DFT results

ordered CdS0.5Se0.5 (#6), -1.5% uniaxial deformation along [100] by PBEsol -> hole effective mass mh* harmonically averaged over directions 0.239 m_0, energy difference ΔE with respect to the unstrained lattice 0.958 meV per atom, uniaxial stress σ (positive in tension) -0.669 GPa
hafnium zirconium titanium oxide Hf2ZrTiO8 (#21), +3.6% isotropic strain within the (001) plane by PBE -> hole effective mass mh* harmonically averaged over directions 1.957 m_0, energy difference ΔE with respect to the unstrained lattice 19.18 meV per atom, average in-plane stress (tensile positive) 6.266 GPa
I2 S1 Sb2 Se1, atomically thin sheet, strained -3% along both in-plane axes by r2SCAN+D3(BJ) (remark: doubtful) -> hole effective mass mh* harmonically averaged over directions 1.483 m_0
cadmium iodide CdI2, atomically thin sheet, strained +1% along both in-plane axes by r²SCAN -> hole effective mass mh* harmonically averaged over directions 0.663 m_0, energy difference ΔE with respect to the unstrained lattice 1.117 meV per atom, average in-plane stress σ2D (+ tensile, − compressive) 0.356 N/m
tantalum vanadium oxide TaVO5 (#10) by r2SCAN+rVV10 (remark: doubtful) -> hole effective mass mh* harmonically averaged over directions 2.249 m_0
sodium lanthanum hafnium oxide NaLaHf2O6 (#38) by LAK -> hole effective mass mh* harmonically averaged over directions 1.473 m_0
ordered Sc0.8In0.2N (#166), -1.5% uniaxial deformation along [11-20] by PBEsol (remark: doubtful: the gap is so narrow that the bands may be inverted) -> hole effective mass mh* harmonically averaged over directions 0.389 m_0
ordered AlP0.25As0.75 (#25), +2.25% isotropic strain within the (001) plane by PBE -> hole effective mass mh* harmonically averaged over directions 0.251 m_0
O8 Si3 Te1 (#5) by PBE (remark: doubtful) -> hole effective mass mh* harmonically averaged over directions 3.085 m_0
zinc-blende AlP (#216) by WC -> hole effective mass mh* harmonically averaged over directions 0.341 m_0
magnesium zinc sulfide Mg6ZnS7 (#166) by r2SCAN+D3(BJ)-ATM -> hole effective mass mh* harmonically averaged over directions 0.935 m_0
O2 S1 Sc2 (#194), +1.5% uniaxial deformation along [1-100] by PBE -> hole effective mass mh* harmonically averaged over directions 0.816 m_0
B2 Ga1 N4 Sc1 (#111), +0.8% uniaxial deformation along [110] by SCAN -> hole effective mass mh* harmonically averaged over directions 1.241 m_0, energy difference ΔE with respect to the unstrained lattice 0.495 meV per atom, uniaxial stress σ (positive in tension) 2.301 GPa
Ge1 O4 Te1 (#65), at 15 gigapascals by PBE+SOC (remark: doubtful: the gap is so narrow that the bands may be inverted) -> hole effective mass mh* harmonically averaged over directions 0.581 m_0
Na3MnCPO7 (P21/m) by PBEsol (remark: doubtful) -> hole effective mass mh* harmonically averaged over directions 2.006 m_0
Be4 Cd1 S1 Te4 (#44) by PBEsol -> hole effective mass mh* harmonically averaged over directions 0.287 m_0
ordered Ge0.5Si0.5O2 (#14), +1.5% axial strain along [001] at fixed cross-section by PBEsol -> hole effective mass mh* harmonically averaged over directions 1.290 m_0, energy difference ΔE with respect to the unstrained lattice 2.402 meV per atom, uniaxial stress σ (positive in tension) 6.519 GPa
lead magnesium tin telluride Pb4MgSnTe6 (#164) by PBE -> hole effective mass mh* harmonically averaged over directions 0.126 m_0, Voigt–Reuss–Hill shear modulus 22.18 GPa, modulus of elasticity (Hill average) 56.17 GPa, elastic stiffness c11 66.15 GPa, elastic stiffness c12 23.51 GPa
F2 Ge1 (#62), +0.75% isotropic strain within the (001) plane by PBE+D3(BJ) (remark: doubtful) -> hole effective mass mh* harmonically averaged over directions 6.327 m_0
barium lead zinc sulfide BaPb7Zn4S12 (#6) by PBEsol -> hole effective mass mh* harmonically averaged over directions 0.401 m_0
ordered MgSe0.75Te0.25 (#156) by r²SCAN -> hole effective mass mh* harmonically averaged over directions 0.546 m_0
Ge1 O8 Si2 Sn1 (#65), +1.6% isotropic strain within the (001) plane by PBE -> hole effective mass mh* harmonically averaged over directions 1.442 m_0, energy difference ΔE with respect to the unstrained lattice 5.174 meV per atom, average in-plane stress (tensile positive) 5.466 GPa
GeSi4 (R3m), +1.5% biaxial strain in the (0001) plane by PBEsol -> hole effective mass mh* harmonically averaged over directions 0.203 m_0, energy difference ΔE with respect to the unstrained lattice 5.697 meV per atom, average in-plane stress (tensile positive) 2.965 GPa
cubic ZnSe, +1.2% isotropic strain within the (001) plane by rev-vdW-DF2 -> hole effective mass mh* harmonically averaged over directions 0.214 m_0; vs observed: unstrained ZnSe (zincblende, F-43m): hole mass = 0.6 m_e
Al2 As3 Ga1 In1 P1 (#6), +1.5% (001) biaxial strain, out-of-plane dimension fixed by RPBE (remark: doubtful) -> hole effective mass mh* harmonically averaged over directions 0.177 m_0
strontium tin hafnium oxide SrSnHf2O6 (#25) by PBEsol -> hole effective mass mh* harmonically averaged over directions 0.711 m_0
Zn2Ga2O5 (P63/mmc), on the lattice of Zn2In2O5 by revPBE -> hole effective mass mh* harmonically averaged over directions 2.646 m_0
SnZrO3 (Pm-3m), on the lattice of PbZrO3 by SCAN -> hole effective mass mh* harmonically averaged over directions 0.416 m_0, Voigt–Reuss–Hill shear modulus 79.10 GPa, modulus of elasticity (Hill average) 205.3 GPa, elastic stiffness c11 325.1 GPa, elastic stiffness c12 91.28 GPa
lutetium hafnium niobium oxide LuHf2NbO8 (#35) by LDA -> hole effective mass mh* harmonically averaged over directions 2.671 m_0
BaCaTi2O6 (P4/mmm), +1.8% shear strain between [110] and [001] by RPBE (remark: doubtful) -> hole effective mass mh* harmonically averaged over directions 1.216 m_0
ordered In0.5Al0.5N (#33), +2% axial strain along [010] at fixed cross-section by LDA -> hole effective mass mh* harmonically averaged over directions 0.490 m_0
Rb4ZrSe4 (P-43m) by PBEsol (remark: doubtful) -> hole effective mass mh* harmonically averaged over directions 4.956 m_0